First-principles data

GaPt₂Hf in P6₃/mmc, (112̄0) biaxial strain, ε = +1.5% by HISS → volume 17.1 Å³/atom
Ag in Fm-3m by SG4 → density of states within about 0.4 eV of the Fermi level 0.262 states/eV per atom
Y2Hf2Ru3Ir in I4mm by DFT (r2SCAN) → density 11.72 g/cm³, mean distance to the nearest neighbour 2.828 Å, lattice constant a 4.657 Å, lattice constant c 13.47 Å, mean distance from Ir to its 13 nearest neighbours 3.025 Å, mean distance from Ru to its 13 nearest neighbours 3.018 Å
Zn₂Mg₂STe₃ in Pm by DFT (r2SCAN) → volume 28.5 Å³/atom
yttrium disilicide in P6/mmm, +3.6% shear, axes [0001] and [11̄00] by rev-vdW-DF2 → density of states within about 0.2 eV of the Fermi level 0.581 states/eV per atom, mean Fermi velocity 6.934 10⁵ m/s, energy relative to the unstrained cell 3.450 meV/atom, shear stress 1.705 GPa
Cd₃MgS₃Se in P3m1, (0001) biaxial strain, ε = +1.2% by DFT (r2SCAN) (remark: without LO-TO splitting) → highest zone-center phonon frequency 317 cm-1
Ni₃ScB₂ in P6/mmm by hybrid DFT (HSE06) → volume 10.3 Å³/atom
InPd₂Pt in P4/mmm by hybrid DFT (HSE06) (remark: doubtful: it includes the strain energy of another functional's geometry) → formation energy -0.58 eV/atom
Zn₂CdMgO₄ in Cmmm, +2.25% shear, axes [010] and [001] by DFT (PBEsol) (remark: without LO-TO splitting) → highest zone-center phonon frequency 541 cm-1
HfTe₄ in P4/mcc by DFT (r2SCAN) → elastic constant C33 77.45 GPa, elastic constant C44 15.16 GPa, Poisson's ratio (Hill average) 0.188, longitudinal speed of sound in a polycrystal 2.951 km/s, transverse speed of sound in a polycrystal 1.829 km/s, elastic Debye temperature 188.7 K
rhodium metal in R3̄m by PET-OMAD-S (machine-learned potential) → elastic Debye temperature 485.7 K; vs expt.: Rh (fcc, Fm-3m): Debye temperature = 480 K
Zr₂As in I4/mmm, under an applied pressure of 16 GPa by r2SCAN+rVV10 → volume 17.7 Å³/atom
AlMn₂Ge in I4mm, +2% [110] uniaxial strain, lateral dimensions fixed by optPBE-vdW → mean Fermi velocity 1.798 10⁵ m/s, energy relative to the unstrained cell 4.238 meV/atom, uniaxial stress, positive in tension 5.045 GPa
MgLiRbSe₂ in I4̄m2 by DFT (r2SCAN) → mean lattice thermal conductivity at 300 K 1.754 W/(m K), lattice thermal conductivity across the c axis at 300 K 2.187 W/(m K), lattice thermal conductivity along the c axis at 300 K 0.888 W/(m K), mean lattice thermal conductivity at 300 K with a single isotope of each element 1.807 W/(m K)
AlAuF₆ in R3̄, using the CuAlF₆ cell parameters by DFT (r2SCAN) → mean distance to the nearest neighbour 1.824 Å, mean distance from the Au site to its 6 nearest neighbours 2.099 Å
RbCsMgBrCl3 in I4mm by DFT (r2SCAN) → calculated band gap 5.30 eV